DFT results

transition-state theory on PBEsol gives an individual Pt adatom at the Pd(111) B-step with triangular microfacets (remark: the same calculation in r2SCAN+rVV10 missed its lab check on barriers; the adatom is metastable, as it's lower once it enters or rearranges the surface; the program warned about an electronic state) an interlayer mass-transport rate per path, hopping mechanism, downward, at 25 °C of 0.0098 s⁻¹, an interlayer mass-transport rate per path, hopping mechanism, downward, at 100 °C of 7.2 s⁻¹, an interlayer mass-transport rate per path, hopping mechanism, downward, at 250 °C of 13000 s⁻¹ and an interlayer mass-transport rate per path, hopping mechanism, downward, at 400 °C of 870000 s⁻¹.